Computed values

Q: What does ωB97M-V//r2SCAN+rVV10 give for SiMe3Cl adsorbed on bare amorphous HfO2 (coverage 0.84 per nm², intact) (remark: not checked against measurements; one small patch, and a learned potential made the glass; at best metastable, as a reacted form is lower in r2SCAN+rVV10)?
A: The E_slab+ads − E_slab − E_ads,free is -1.14 eV.

Task: estimate the r²SCAN result for a Ga atom (bonded to 4 O; 3.80 Å from the defect) at an O vacancy with one H 2.4 Å away (charge -1; as H on metal; the missing O was bonded to 2 Ga and 1 Zn; the metals nearest to the vacant site are Ga at 1.5 Å, Zn at 1.7 Å, Ga at 2.1 Å, Ga at 2.6 Å and Ga at 2.9 Å) in a-GaZnO (Ga:Zn = 5:1) (remark: not checked against measurements; a learned potential made the glass; metals trap two of the electrons; without the cell's charged background, about 0.2 eV higher per unit of positive charge; with the core hole its sign may differ).
Answer: initial-state Ga 1s binding energy relative to the average for gallium in the defect-free film -0.10 eV and Ga 1s binding energy shift without final-state effects, relative to the same atom in the absence of the defect -0.16 eV

Task: estimate the ωB97M-V/SMD//B3LYP-D4 result for the TS3 structure on the aqueous-phase pathway for Sn–O scission of SnF3-OSn(OH)3 (a molecular model of SnO2) by the HF2⁻ anion (3 further explicit waters, etchant at 1 mol/L, a path on which the metal first binds the new group; at this point: Sn-O breaks).
Answer: bond order (Wiberg) of the Sn–O linkage to the departing fragment 0.14, charge of the central Sn in Knizia's intrinsic atomic orbital scheme 2.11 e and net atomic charge of the leaving O from IAO population analysis -0.91 e

Task: estimate the r²SCAN result for a Zn atom (neighbours O at 1.93, 2.04 and 2.04 Å; H at 1.69 Å; nearest metal Zn at 2.70 Å; 1.69 Å from the defect) at an O vacancy holding one H (charge 0; as H on metal; the missing O was bonded to 1 Ga and 3 Zn; nearest metals Zn at 1.7 Å, Zn at 1.9 Å, Ga at 2.1 Å, Zn at 2.2 Å and In at 3.4 Å) in amorphous InGaZnO4 (remark: not checked against measurements; a learned potential made the glass; it may ionize in a larger cell; the isotropic part lacks core polarization; this form is never the stable one in HSE06).
Answer: isotropic part of the ⁶⁷Zn hyperfine interaction -17.3 MHz, principal value of A(⁶⁷Zn) with the smallest magnitude -8.0 MHz, ⁶⁷Zn hyperfine principal value (intermediate in magnitude) -17.6 MHz and principal ⁶⁷Zn hyperfine coupling constant of largest magnitude -26.2 MHz

Q: What does r2SCAN on r2SCAN+rVV10 geometries give for a Zn atom (bonded to 2 C, and to 2 O of the surface) of intact adsorbed ZnEt2 on ZrO2(-111) (monoclinic, hydroxylated, bridging OH at 4.5 nm⁻²) (0.75 nm⁻² coverage) (remark: a bond of the surface opens)?
A: The ground-state partial charge on Zn from Bader analysis is 0.97 e, the Q_Bader of Zn (final state, incl. core-hole charge) is 1.52 e and the adsorbate Bader electron gain in the core-hole state (overstates charge transfer) is 0.22.

Task: estimate the r²SCAN result for Br at a vacancy trap on the Al sublattice of Al3 Ru2 (I4/mmm) (lowest-energy Al site, Br coordinated by 5 Ru and 5 Al, vacancy formation energy included, Br from HBr releasing H2, Al referenced to the pure element) (remark: not checked against measurements).
Answer: energy of solution ΔE_sol (ZPE not included) 4.06 eV and solution energy E_sol including zero-point energy 4.07 eV

Task: estimate the r2SCAN+rVV10//rev-vdW-DF2 result for Hf(CH3)2* + H* → Hf(CH3)* + CH4* on the Si-terminated HfSi(210) surface (b < c < a) (remark: the same calculation in rev-vdW-DF2 missed its lab check; the saddle is only one stage's, and another may be higher; a lower minimum lies just before the saddle; DFT didn't follow the whole path).
Answer: E_act vs. separately adsorbed reactants 1.02 eV

Q: What does r2SCAN with semicore states give for an In atom (bonded to 6 O at 2.06 to 2.38 Å) in a-InGaO (In:Ga = 1:2) (quenched structure 6, no defects) (remark: such values missed their lab check, which had only other elements; a learned potential made the glass)?
A: The C_Q (e²qQ/h) of ¹¹⁵In is -326 MHz.

Task: estimate the HSE06 result for a pair made of a Ti atom occupying an Al lattice site and an Y atom occupying an Al lattice site (TiAl–YAl) in Al1 N1 (charge -1, spin 1, about Cs symmetry, nucleus: Al with 4 N at 1.83 to 1.91 Å, 3.17 Å from the atom with the most spin, mean of 2 alike).
Answer: ²⁷Al CQ -3.94 MHz, asymmetry of the EFG tensor 0.47, net spin within the atom's Voronoi cell 0.010 electrons, spin-up minus spin-down s occupation in the atom's PAW sphere 0.001 electrons, spin-up minus spin-down p occupation in the atom's PAW sphere 0.002 electrons and d-orbital spin population in the atom's PAW sphere 0.001 electrons

Task: estimate the rev-vdW-DF2 result for NH3 adsorbed on Al-terminated D023-ZrAl3(110) (remark: this method missed its lab check on binding energies).
Answer: G_ads (harmonic), 10 Pa, 200 °C 0.17 eV, G_ads (harmonic), 10 Pa, 300 °C 0.38 eV and G_ads (harmonic), 10 Pa, 400 °C 0.58 eV

Task: estimate the HSE06 result for a pair made of a Mn atom occupying a Ga lattice site and the N self-interstitial (Mn(Ga)–N(i)) in Ga1 N1 (charge -1, spin 2, about Cs symmetry, nucleus: Ga with 4 N at 1.92 to 1.96 Å, 3.07 Å from the atom with the most spin, mean of 2 alike) (remark: the isotropic part lacks core polarization).
Answer: gallium-69 hyperfine parameter along the principal axis of weakest coupling 6.93 MHz, gallium-69 hyperfine parameter along the principal axis of second-strongest coupling 7.65 MHz and ⁶⁹Ga principal hyperfine coupling constant (largest in magnitude) 9.60 MHz

Task: estimate the PBE0-D3(BJ)//ωB97X-D3(BJ) result for the gas-phase dissociative ionization e⁻ + W(CO)5(thf) → W(CO)4(thf) + CO⁺ + 2 e⁻ (thf: tetrahydrofuran) (remark: not checked against measurements).
Answer: thermodynamic threshold (T = 0 K) 15.73 eV

Task: estimate the LAK on r2SCAN geometries result for the O atom (of those within 4 Å) whose 1s level changes most at an O vacancy holding one H (charge -1; with two electrons trapped on metals) in a-InZnO (In:Zn = 1:5) (remark: such values missed their lab check; a learned potential made the glass; most sites may ionize in a larger cell; some sites include a lasting rearrangement of the glass; most sites are probably less stable than at charge +1).
Answer: mean abs(C_Q) of ¹⁷O over 19 sites 2.34 MHz, ¹⁷O C_Q magnitude (min of 19 sites) 0.80 MHz, ¹⁷O NMR quadrupolar coupling magnitude abs(C_Q), highest of 19 sites 4.62 MHz, site-to-site variation in the absolute ¹⁷O quadrupole coupling constant C_Q (1σ, 19 sites) 1.05 MHz, ¹⁷O NMR quadrupolar coupling magnitude abs(C_Q), averaged over the 4 sites with 2 O–In and 2 O–Zn bonds each 2.14 MHz and ¹⁷O NMR quadrupolar coupling magnitude abs(C_Q), averaged over the 7 sites with 1 O–In and 3 O–Zn bonds each 1.80 MHz

Q: What does r2SCAN-D4//ωB97X-D3(BJ) give for the gas-phase reaction MoH2Cp2 + Si(NH2)(OSiH3)3 → MoH(NH2)Cp2 + SiH(OSiH3)3 (second reactant: a molecular model of an amino group on oxide; surface modeled: silicon oxynitride) (remark: not checked against measurements; part of the path wasn't followed, so the barrier may be higher)?
A: The ΔH‡(298 K) relative to separated reactants on the singlet surface is 169.9 kJ/mol.

Q: What does r²SCAN give for the Σ11 (113)[1-10] symmetric tilt grain boundary in fcc Ir (pulled perpendicular to the grain boundary at fixed cross-section and 0 K, 22-site bicrystal cell, 2.7 Å across at minimum, grains 13 Å thick, energy cutoff of 450 eV) (remark: less sure, as a step didn't converge; a rearranged structure's, as it gave way in part first, so it may depend much on the loading steps)?
A: The ½(σxx + σyy) at peak σzz, z along the loading normal, tension positive is 19.0 GPa and the τb at peak σn is 0.0 GPa.

Q: What does r2SCAN on r2SCAN+rVV10 geometries give for γ-InSe:Cl (R3m) with 6.25% of Se replaced by Cl (1.1 × 10^21 cm^-3) (bulk layered crystal, periodic array of neutral dopants, site beside 3 In (in its layer's upper half, along z), at the undoped r2SCAN+rVV10 lattice) (remark: not checked against measurements)?
A: The (EF − E_CBM)_SOC − (EF − E_CBM)_noSOC for the rigid-band pristine host with the same number of electrons is -0.006 eV.

Task: estimate the r2SCAN on r2SCAN+rVV10 geometries result for an O atom (bonded to C) of intact adsorbed CO on bare (110) face of In0.5Ga0.5As (0.69 nm⁻² coverage) (remark: the alloy is an ordered stand-in; less sure, as electrons probably drifted into a level that the hole pulls down).
Answer: Q_Bader of O (final state, incl. core-hole charge) -0.69 e and adsorbate Bader electron gain in the core-hole state (overstates charge transfer) 0.81

Q: What does PBEsol on HSE06 geometries give for an Ag interstitial defect (Ag(i)) in 4H-SiC (P63mc) (polytype 4H, defect charge 0, total spin 1/2, point group close to Cs) (remark: this charge is never the stable one)?
A: The N↑ − N↓ summed over all Ag atoms is 0.02 electrons, the N↑ − N↓ summed over all C atoms is 0.42 electrons and the N↑ − N↓ summed over all Si atoms is 0.56 electrons.

Task: estimate the HSE06-D3(BJ)//r2SCAN+rVV10 result for the etch step (*Ge)GeF3 + H(g) → *Ge• + GeHF3(g) (H• breaking the last Ge-Ge back bond; once the site has reacted with 2 F2) on F-terminated Ge(110) with one F per top-layer Ge atom (cell area 1.36 nm²) (remark: not checked against measurements).
Answer: adsorption energy before reaction (negative if bound) -0.02 eV

Q: What does LAK on r2SCAN geometries give for an In atom (bonded to 6 O at 2.10 to 2.32 Å) in a-InZnO (In:Zn = 2:1) (quenched structure 7, no defects) (remark: such values missed their lab check, which had only other elements; a learned potential made the glass; the sign means little, as η is near 1)?
A: The C_Q (e²qQ/h) of ¹¹⁵In is -159 MHz.

Task: estimate the HSE06 result for an Ag interstitial defect (Ag(i)) in α-Al2O3 (charge 0, spin 1/2, about C3 symmetry, nucleus: O with 4 Al at 1.80 to 2.00 Å, 4.42 Å from the atom with the most spin, mean of 3 alike) (remark: this charge is never the stable one).
Answer: ¹⁷O HFC principal value Aii (lowest in magnitude) -8.17 MHz, ¹⁷O principal hyperfine coupling constant (middle by magnitude) -8.24 MHz, ¹⁷O HFC principal value Aii (greatest in magnitude) -10.2 MHz and A_iso^core(¹⁷O) 0.27 MHz

Task: estimate the PBEsol on HSE06 geometries result for F on O's site next to interstitial H in ZrSiO4 (I41/amd) (charge +1, spin 1/2, about C1 symmetry, nucleus: O with 1 Si at 1.61 Å and 2 Zr at 2.20 to 2.23 Å, 2.2 Å from the atom with the most spin) (remark: this charge is never the stable one).
Answer: isotropic ¹⁷O HFCC 2.48 MHz, uniaxial hyperfine constant b of the oxygen-17 nucleus (A∥ = a + 2b) -1.68 MHz and net spin within the atom's Voronoi cell 0.034 electrons

Task: estimate the r2SCAN+rVV10 result for initially clean rutile SnO2(110) with 4.7 O atoms per nm² each replaced by 2 F atoms (cell area 1.29 nm²) (remark: from a provisional projection; sensitive to the slab's thickness).
Answer: pre-modification mean ICOHP of the back bonds to O that survive, at surface Sn that becomes bonded to 1 added F -5.00 eV and ⟨ICOHP⟩ of intact Sn–O backbonds, after modification, surface Sn with 1 added F -4.39 eV

Task: estimate the r2SCAN with semicore states result for an O atom (bonded to 1 In, 1 Ga and 2 Zn at 1.97 to 2.16 Å) in a-In–Ga–Zn–O with cation ratio In:Ga:Zn = 1:3:6 (quenched structure 5, no defects) (remark: such values missed their lab check; a learned potential made the glass).
Answer: ¹⁷O quadrupole coupling constant (C_Q) 4.16 MHz